Calculated properties

| formula | space group | theory | remark | result |
|---|---|---|---|---|
| Cr-Mn-Ni compound Cr3MnNi12 | P4/mmm, tetragonal | r2SCAN meta-GGA | - | site-projected magnetic moment of Mn 3.57 μB |
| strontium platinum silver germanide Sr2Pt3AgGe4 | P-4m2, tetragonal | r2SCAN meta-GGA | metallic, and in good metals electrons carry most of the heat | Pugh's ratio B/G 2.85; longitudinal acoustic velocity 3.96 km s⁻¹; transverse sound velocity 1.93 km s⁻¹; v_m 2.17 km s⁻¹; Debye temperature (Θ_D) 238 K; κ_L,min 0.59 W/m·K |
| Fe-Rh-Zn compound Fe3Rh4Zn | Pmmm, orthorhombic | r2SCAN meta-GGA | - | 450 nm reflectance 60 %; 550 nm reflectance 58 %; 633 nm reflectance 58 %; 650 nm reflectance 59 % |
| calcium aluminum nitride Ca3Al3N5 | P-1, triclinic | r2SCAN shifted to the HSE06 gap | - | n(589 nm) at 20° from the b axis 2.18; refractive index at 589 nm at 43° to the c axis 2.21; refractive index at 589 nm in a direction 44° from the a axis 2.22 |
| Fe5Zn2B2 | Cmce | r2SCAN meta-GGA | - | unscreened plasma frequency 3.26 eV; Fermi-surface rms average of v_F 3.06 ×10⁵ m/s; bulk resistivity × electron mean free path 17.0 ×10⁻¹⁶ Ω m²; lowest Drude plasma frequency 2.92 eV; maximum Drude plasma frequency 3.50 eV; resistivity scaling figure of merit ρλ for the best axis 13.2 ×10⁻¹⁶ Ω m² |
| Rb2CmO3 | C2/m, monoclinic | r2SCAN meta-GGA | - | Fermi-level density of states projected onto Cm 6d orbitals (eV⁻¹ per Cm atom) 0.013; Fermi-level density of states projected onto Cm 5f orbitals (eV⁻¹ per Cm atom) 1.08; Fermi-level DOS projected onto O 2p orbitals (per eV per O atom) 0.55 |
| Nb4AuC2 | Cmcm | r2SCAN meta-GGA | - | avg. Im ε_inter for λ from 800 to 2500 nm 45 |
| Zr-Pt-In compound ZrPtIn2 | Cmcm, orthorhombic | r2SCAN meta-GGA | - | V_zz(Zr) 6.89 ×10²¹ V/m²; η_Q(Zr) 0.55; Zr quadrupolar coupling constant C_Q (absolute value) 29.3 MHz; frequency of the uppermost Zr NQR line 8.35 MHz; V_zz(In) 7.13 ×10²¹ V/m²; η_Q(In) 0.22 |
| Sr-Sn-Bi compound Sr2SnBi2 | P4/mbm, tetragonal | r2SCAN+rVV10 | - | Bi 6p orbital occupancy per atom 4.0; band center ε_6p − E_F of occupied Bi states -2.63 eV |
| Gd4N2S3 | C2/m, monoclinic | r2SCAN meta-GGA | - | m* of holes at 10° from the normal to (001) 0.43 m₀; hole mass along the b-axis 1.5 m₀; valence-band hole effective mass at an angle of 10° to a 4.3 m₀ |
| LaBiO2Cl2 | P4mm | r2SCAN meta-GGA | - | DOS effective mass m_d* of the conduction band 0.34 m₀; N_C (300 K) 5.1e+18 cm⁻³; ΔE to next CB 1.33 eV; m_h* 1.9 m₀; effective hole mass for density of states calculations 4.5 m₀; VB effective density of states at 300 K 2.4e+20 cm⁻³ |
| yttrium magnesium oxide YMgO | Cmce, orthorhombic | r2SCAN meta-GGA | - | shear modulus 22.3 GPa; Young's modulus (Y) 59.3 GPa; Poisson's ratio 0.33; crystallographic density D_x 3.41 g/cm^3; bulk modulus 57.1 GPa; universal elastic anisotropy index 5.0 |
| EuIF | P4/nmm | HSE06 hybrid DFT | - | computed E_g 3.4 eV |
| C20H24Cl4N6Zn2 | P-1 | r2SCAN+rVV10 | - | electron effective mass at 20° from the normal to the bc plane 2.8 m₀; electron effective mass at 20° from the b axis 6.0 m₀ |
| calcium manganese platinum germanide CaMnPtGe2 | I-4m2, tetragonal | r2SCAN meta-GGA | - | C11 157 GPa; C12 48.3 GPa; C13 66.0 GPa; C33 178 GPa; C44 53.3 GPa; C66 39.6 GPa |
| AsO4Rh | I4_1md, tetragonal | r2SCAN meta-GGA | - | pressure derivative of the band gap 7.4 meV/GPa; computed band-gap deformation potential dE_g/d ln V -1.65 eV; computed logarithmic volume derivative of the minimum direct bandgap -1.90 eV; bulk modulus 223 GPa |
| calcium copper oxide CaCu6O8 | Fm-3m, cubic | r2SCAN meta-GGA | - | Bader partial charge averaged over Ca sites 1.58 e; Bader partial charge averaged over Cu sites 1.15 e; Bader partial charge averaged over O sites -1.06 e |
| strontium magnesium cadmium chloride SrMgCdCl6 | P-31c, trigonal | r2SCAN+rVV10 shifted to the HSE06 gap | - | threshold energy for direct absorption of 1 per micrometer 5.95 eV; computed absorption onset energy minus bandgap 0.09 eV; threshold energy for direct absorption of 10 per micrometer 6.37 eV; direct absorption coefficient at 589 nm 0.00 per μm; η_max of an ideal 0.5 μm thick solar cell (direct transitions only) 0.0 % |
| Ba-Rh-Pt-Ga compound BaRhPt2Ga4 | R-3m, rhombohedral | r2SCAN meta-GGA | metallic, and in good metals electrons carry most of the heat | Pugh's ratio B/G 2.48; longitudinal acoustic velocity 3.73 km s⁻¹; transverse sound velocity 1.91 km s⁻¹; v_m 2.14 km s⁻¹; Debye temperature (Θ_D) 238 K; κ_L,min 0.59 W/m·K |
| lithium manganese oxide Li3MnO4 | Pmn2_1, orthorhombic | r2SCAN+U | - | V_zz(Mn) 0.32 ×10²¹ V/m²; η_Q(Mn) 0.02; Mn quadrupolar coupling constant C_Q (absolute value) 2.56 MHz; frequency of the uppermost Mn NQR line 0.769 MHz |
| palladium telluride PdTe2 | C2/m, monoclinic | r2SCAN+rVV10 | - | imaginary dielectric function ε_2 (interband only) at 3 eV 9.8; imaginary dielectric function ε_2 (interband only) at 5 eV 4.8 |
| La-Ni-Al compound La3Ni4Al4 | I-43m, cubic | r2SCAN meta-GGA | - | La 5d orbital occupancy per atom 2.4; band center ε_5d − E_F of occupied La states -2.28 eV; La 4f orbital occupancy per atom 0.2; band center ε_4f − E_F of occupied La states -1.49 eV; Ni 3d orbital occupancy per atom 8.8; band center ε_3d − E_F of occupied Ni states -2.14 eV |
| V2GeC | P63/mmc | r2SCAN meta-GGA | - | absorption cross section per unit volume of a small sphere in water from 400 to 700 nm 14 μm²/μm³; absorption cross section per unit volume of a small sphere in water from 700 to 1350 nm 5.4 μm²/μm³ |
| SrPtAs | P-6m2 | r2SCAN meta-GGA | - | DOS(E_F) 0.48 per eV per atom |
| Zr4GaSn | P4/mcc | r2SCAN meta-GGA | - | closest Ga–Ga contact distance 2.80 angstrom; closest Sn–Sn contact distance 2.80 angstrom; shortest Zr–Ga bond length 2.87 angstrom |
| Mg-Pd-Ag compound Mg2PdAg5 | Pbam, orthorhombic | r2SCAN meta-GGA | - | computed E_g 0.0 eV |
| Ge2Ir4Si2Zr3 | Immm, orthorhombic | r2SCAN meta-GGA | - | absorption cross section per unit volume of a small sphere in water from 400 to 700 nm 12 μm²/μm³; absorption cross section per unit volume of a small sphere in water from 700 to 1350 nm 5.2 μm²/μm³ |
| C9H6N6 | P-1, triclinic | r2SCAN+rVV10 shifted to the HSE06 gap | - | refractive index at 589 nm in a direction 26° from the a axis 1.52; RI at 589 nm (close to the ab-plane normal) 2.09; n(589 nm) at 45° from the b axis 2.11 |
| magnesium nickel silicide MgNiSi | Pnma, orthorhombic | r2SCAN meta-GGA | - | imaginary dielectric function ε_2 (interband only) at 3 eV 9.9; imaginary dielectric function ε_2 (interband only) at 5 eV 7.2 |
| Rb3NaTh2Te6 | C2/m | r2SCAN+rVV10 | - | average Bader volume of Rb 30.2 Å^3; average Bader volume of Na 10.7 Å^3; average Bader volume of Th 24.6 Å^3; average Bader volume of Te 53.6 Å^3 |
| BiMnTeO6 | P21/c | HSE06 hybrid DFT | - | computed E_g 2.9 eV |
| AsNi6Te2 | I4mm, tetragonal | r2SCAN meta-GGA | - | shear modulus 36.3 GPa; Young's modulus (Y) 98.2 GPa; Poisson's ratio 0.35; crystallographic density D_x 8.67 g/cm^3; bulk modulus 106 GPa; universal elastic anisotropy index 3.3 |